At the HSE06 with spin–orbit coupling level, free carriers (electrons) in CuN2Nb (No. 166) shows a maximum PF/τ at 300 K with a Seebeck coefficient of at least 100 μV/K in magnitude of 12 ×10¹⁰ W/(m K² s) and a maximum PF/τ at 600 K with a Seebeck coefficient of at least 100 μV/K in magnitude of 45 ×10¹⁰ W/(m K² s).

At the r2SCAN level, CaPZn (No. 12) (temperature: 300 K) shows a κL,a of 6.3 W m⁻¹ K⁻¹, a κph ∥ b of 5.0 W m⁻¹ K⁻¹ and a LTC along the c-axis of 4.2 W m⁻¹ K⁻¹.

At the r2SCAN with spin–orbit coupling level, electrons in HfVO4F (C2/m) shows a thermoelectric power (TEP) at 600 K with doping of 1e+18 per cubic centimetre of -665 μV K⁻¹, a thermoelectric power (TEP) at 600 K with doping of 1e+19 per cubic centimetre of -467 μV K⁻¹, a thermoelectric power (TEP) at 600 K with doping of 1e+20 per cubic centimetre of -272 μV K⁻¹ and a thermoelectric power (TEP) at 600 K with doping of 1e+21 per cubic centimetre of -104 μV K⁻¹.

At the HSE06 with spin–orbit coupling level, electrons in BaTiSi3O9 (P-6c2) (remark: The electrons are so heavy that they may hop rather than move in bands, which the calculation assumes) shows a maximum S²σ/τ at 300 K of 25 ×10¹⁰ W/(m K² s), a maximum S²σ/τ at 600 K of 25 ×10¹⁰ W/(m K² s) and a maximum S²σ/τ at 900 K of 21 ×10¹⁰ W/(m K² s).

According to r2SCAN, BaBe2N2 (No. 140) (temperature: 300 K) has a lattice thermal conductivity along the a axis within a single 100 nm grain of 13 W m⁻¹ K⁻¹, a lattice contribution to the thermal conductivity along b within one grain of size 100 nm of 13 W m⁻¹ K⁻¹ and a c-axis lattice thermal conductivity of a single 100 nm grain of 3.8 W m⁻¹ K⁻¹.

According to r2SCAN with spin–orbit coupling, electrons in Ba4PtO6 (R-3c) has a thermoelectric power (TEP) at 300 K with doping of 1e+18 per cubic centimetre of -726 μV K⁻¹, a thermoelectric power (TEP) at 300 K with doping of 1e+19 per cubic centimetre of -528 μV K⁻¹, a thermoelectric power (TEP) at 300 K with doping of 1e+20 per cubic centimetre of -329 μV K⁻¹ and a thermoelectric power (TEP) at 300 K with doping of 1e+21 per cubic centimetre of -127 μV K⁻¹.

At the HSE06 with spin–orbit coupling level, free carriers (electrons) in brownmillerite In2O5Sr2 shows a maximum S²σ/τ at 300 K of 2.4 ×10¹⁰ W/(m K² s), a maximum S²σ/τ at 600 K of 6.5 ×10¹⁰ W/(m K² s) and a maximum S²σ/τ at 900 K of 12 ×10¹⁰ W/(m K² s).

At the r2SCAN level, AsKLi2 (No. 59) (temperature: 300 K) shows a lattice thermal conductivity along the a axis within a single 100 nm grain of 3.1 W m⁻¹ K⁻¹, a lattice contribution to the thermal conductivity along b within one grain of size 100 nm of 1.8 W m⁻¹ K⁻¹ and a c-axis lattice thermal conductivity of a single 100 nm grain of 1.1 W m⁻¹ K⁻¹.

According to r2SCAN+U+rVV10, Cl9Cs3V2 (No. 194) (temperature: 300 K) has a phonon frequency below which 50% of the heat is carried for a grain size of 100 nm of 28 cm⁻¹ and a phonon frequency below which 90% of the heat is carried for a grain size of 100 nm of 65 cm⁻¹.

At the r2SCAN with spin–orbit coupling level, holes in AgNbO3 (Cmcm) (remark: The undoped crystal's own electrons and holes change the coefficient by 10 μV/K or more up to 10¹⁸ per cm³ at 900 K, and the second set's often at heavier doping and lower temperature too. Those values hang on the gap, and on giving electrons and holes the same relaxation time. r2SCAN usually makes a gap too narrow. HSE06 gives these bands a gap of 2.36 eV) shows a thermoelectric power (TEP) at 300 K with doping of 1e+18 per cubic centimetre of 594 μV K⁻¹, a thermoelectric power (TEP) at 300 K with doping of 1e+19 per cubic centimetre of 400 μV K⁻¹, a thermoelectric power (TEP) at 300 K with doping of 1e+20 per cubic centimetre of 236 μV K⁻¹ and a thermoelectric power (TEP) at 300 K with doping of 1e+21 per cubic centimetre of 145 μV K⁻¹.

According to HSE06 with spin–orbit coupling, positive charge carriers (holes) in F6GeSr (No. 225) (remark: The holes are so heavy that they may hop rather than move in bands, which the calculation assumes) has a thermoelectric power (TEP) at 600 K with doping of 1e+18 per cubic centimetre of 900 μV K⁻¹, a thermoelectric power (TEP) at 600 K with doping of 1e+19 per cubic centimetre of 701 μV K⁻¹, a thermoelectric power (TEP) at 600 K with doping of 1e+20 per cubic centimetre of 503 μV K⁻¹ and a thermoelectric power (TEP) at 600 K with doping of 1e+21 per cubic centimetre of 304 μV K⁻¹.

According to r2SCAN, CuSSeY (No. 156) has an ordinary index of refraction no (E ⊥ c) of 2.865 and a refractive index for polarisation parallel to the c-axis of 2.804.

According to r2SCAN+U and HSE06, CaNiO6SrW (No. 7) (remark: signs depend on the cell's orientation) has a piezoelectric tensor component e11 of -0.33 C m⁻², a piezoelectric tensor component e12 of -0.03 C m⁻², a piezoelectric tensor component e13 of 0.19 C m⁻², a piezoelectric tensor component e15 of 0.12 C m⁻², a piezoelectric tensor component e24 of -0.24 C m⁻² and a piezoelectric tensor component e26 of -0.05 C m⁻².

At the r2SCAN level, Na5Eu4Si4O16F (I-4) (at 300 K) shows a phonon frequency below which 50% of the heat is carried of 51 cm⁻¹ and a phonon frequency below which 90% of the heat is carried of 280 cm⁻¹.

At the r2SCAN level, F6HgRh (No. 148) shows a magnetic moment per atom of 0.0 μB/atom.

At the HSE06 level, K2NdO15P5 (No. 9) shows an electronic part of the relative permittivity (εel) of 2.43, a refractive index (RI) of 1.56, a birefringence δ of 0.019, a reflectivity below the band gap of 0.048 and a high-frequency polarizability α∞ of 25.0 Å³ per formula unit.